crystal & case & functional & P–F bond length [Å] & P–Cu bond length to the surface [Å] & vertical position with respect to the top non-H surface atom prior to adsorption [Å] \\
\hline
Cu(111) (clean surface) & P atom (bonded to 3 F, and to Cu of the surface) of intact adsorbed PF3, coverage = 1.14/nm2 & r2SCAN+rVV10 & 1.56 & 2.14 & 2.2 \\